{"formula": "bixbyite yttrium oxide", "case": "boron interstitial (B_i)", "xc": "G₀W₀@r2SCAN + r2SCAN relaxation energies", "remark": "a lower state may be missing; a charge may not be stable; the carriers may be the host's own; the host's gap may be too narrow; not converged with the cell's size; not checked against measurements", "(-2/-3) CTL above the VBM [eV]": 5.87}
{"formula": "cubic scandium oxide", "case": "zirconium–zirconium complex (Zr_Sc–Zr_Sc), charge 0, on the Sc site with 6 O at 2.08 to 2.16 Å", "xc": "r2SCAN", "remark": "such values missed their lab check", "initial-state O 1s core-level binding energy shift relative to the pristine crystal for an atom 3.1 Å from the defect center [eV]": 0.17, "initial-state O 1s core-level binding energy shift relative to the pristine crystal for an atom 3.5 Å from the defect center [eV]": -0.02, "initial-state O 1s core-level binding energy shift relative to the pristine crystal for an atom 3.8 Å from the defect center [eV]": 0.17, "initial-state O 1s core-level binding energy shift relative to the pristine crystal for an atom 4.0 Å from the defect center [eV]": -0.03, "initial-state O 1s core-level binding energy shift relative to the pristine crystal for an atom 5.1 Å from the defect center [eV]": -0.22}
{"formula": "8-cation-layer α-Al2O3(10-10) slab (corundum, R-3c) in vacuum", "case": "indexed on a 4.8 × 4.8 × 13.0 Å cell, 2×1 cell, bare, doped with 2 Mg for Al and 1 O vacancy per 123 Å² cell, dopants in the second cation layer", "xc": "r2SCAN+rVV10", "remark": "not checked against measurements; includes a move of the O vacancy to the surface", "layer-resolved mean bond-vector change on doping, cation layer 1 from the dopant side [Å]": 0.30, "layer-resolved mean bond-vector change on doping, cation layer 2 from the dopant side [Å]": 0.47, "layer-resolved mean bond-vector change on doping, cation layer 3 from the dopant side [Å]": 0.12, "layer-resolved mean bond-vector change on doping, cation layer 4 from the dopant side [Å]": 0.06, "layer-resolved mean bond-vector change on doping, cation layer 5 from the dopant side [Å]": 0.03, "layer-resolved mean bond-vector change on doping, cation layer 6 from the dopant side [Å]": 0.02}
{"formula": "α-alumina", "sg": "No. 167", "case": "tantalum interstitial (Ta_i), charge 0, spin 1/2, about C1 symmetry, nucleus: O with 4 Al at 1.85 to 2.09 Å, 3.16 Å from the atom with the most spin", "xc": "DD-PBE0 on HSE06 geometries", "¹⁷O hyperfine coupling (A_xx + A_yy + A_zz)/3 [MHz]": -23.1, "anisotropic ¹⁷O hyperfine coupling constant b (A∥ = a + 2b) [MHz]": -2.31, "e²qQ/h for ¹⁷O [MHz]": 2.65, "Voronoi atomic spin population ρ [electrons]": 0.029}
{"formula": "InAlP2, P-4m2 phase, with 1.56% of P replaced by O (3.4 × 10^20 cm^-3)", "case": "ordered alloy, periodic array of neutral dopants, at the undoped r2SCAN lattice, no spin-orbit coupling", "xc": "TASK on r2SCAN geometries", "remark": "not checked against measurements", "computed band-centre energy of the second-lowest majority-spin gap-state band, referenced to the VBM [eV]": 2.12, "computed second-lowest majority-spin in-gap impurity band bottom above the VBM [eV]": 2.04, "computed top of the second-lowest in-gap impurity band (majority spin) vs. VBM [eV]": 2.26, "filling of the second-lowest majority-spin impurity band in the gap [%]": 0.0, "fraction of the second-lowest majority-spin impurity band in the gap localized on O [%]": 4, "fraction of the second-lowest majority-spin in-gap impurity band localized on the neighbors of O [%]": 45}
{"formula": "Ga dangling bond (backed by two As and one O) with Ge in place of the Ga near the interface of Al2O3 on Ga-terminated GaAs(001)", "case": "0.7 Å into the GaAs from interface 1, the upper cation-terminated (001) face of GaAs against Al2O3", "xc": "r2SCAN", "remark": "one site in one model; shallow levels aren't counted", "defect charge q stable over the whole GaAs bandgap [e]": 0.00}
{"formula": "argutite (germanium dioxide)", "case": "nitrogen–arsenic complex (N_O–As_Ge), charge +1, spin 1/2, about Cs symmetry, nucleus: Ge with 5 O at 1.86 to 1.88 Å and 1 N at 1.97 Å, 1.97 Å from the atom with the most spin", "xc": "DD-PBE0 on HSE06 geometries", "remark": "the isotropic part lacks core polarization", "⁷³Ge Fermi contact hyperfine interaction [MHz]": 11.4, "b(⁷³Ge) (hyperfine tensor with A∥ = a + 2b) [MHz]": 0.40}
{"formula": "F-doped 2H-MoS2 (P63/mmc) with 2.08% of S sites substituted (7.7×10²⁰ cm⁻³)", "case": "bulk layered crystal, periodic array of neutral dopants, at the undoped r2SCAN+rVV10 lattice, site symmetry m, no spin-orbit coupling", "xc": "TASK on r2SCAN+rVV10 geometries", "remark": "not checked against measurements; another form is close in energy, and other methods may prefer it", "M_tot per dopant [Bohr magnetons]": 1, "spin magnetic moment at the F site [Bohr magnetons]": 0.04, "magnetic moment on the atoms neighboring F [Bohr magnetons]": 0.95}